When the band of the bend of OH bonded to Si (mixed with the Si-O stretch of OH bonded to Si; the lower in wavenumber of 2 such; one mode per cell) at the reacting site after the step O-H* + SiMe3(OEt) → O-SiMe2(OEt)* + CH4 on α-cristobalite SiO2(101) with 4.9 single silanols per nm² (1.6 nm² cell) is calculated with r²SCAN+rVV10 (remark: not checked against measurements; the product may have lower forms), the IR intensity per cell from the dynamic dipole normal to the surface is 78 km/mol.
When the band of the Si-N stretch of NH2 bonded to Si (mixed with the motion of the slab's own bonds; 4 modes per cell) at the reacting site before the step N-H* + HfCl4 → N-HfCl3* + HCl on amorphous Si₃N₄ slab bearing 4.3 NH₂ and 4.3 NH per square nanometer of surface (1.2 nm² surface cell) is calculated with PBEsol (remark: not checked against measurements; one small patch, and a learned potential made the glass), the IR intensity per cell from the dynamic dipole normal to the surface is 36 km/mol.
When the band of the Hf-N stretch of N bonded to two C and Hf (mixed with the motion of the slab's own bonds; the lower in wavenumber of 2 such; one mode per cell) at the reacting site after the step N-H* + Hf(NEtMe)4 → N-Hf(NEtMe)3* + HNEtMe on Si(100)-(2×1) surface made up of H–Si–Si–NH₂ dimers with all NH₂ groups on one side of the row (1.2 nm² surface cell) is calculated with PBEsol (remark: not checked against measurements; the product may have lower forms; less sure, as it couples to atoms that were held), the IR intensity per cell from the dynamic dipole normal to the surface is 0.0 km/mol.